Simulation summary

Within PET-OMat-S (machine-learned potential), Bi2Ta3NbGe4Sb2 in I4mm, No. 107 is found to have a bulk modulus of 121 GPa.
Within PBEsol, InAl3Ga2N6 in Cm is found to have a bulk modulus of 184 GPa.